Within TASK, a nanosheet of P [P3̄m1] (2 layers thick) is found to have an IP of 5.73 eV. Within HSE06, the (10-10) surface of NiGaF6 [R-3] (4.2 Å film) (remark: doubtful: this k-mesh is coarse for a metal) is found to have an IP of 11.43 eV.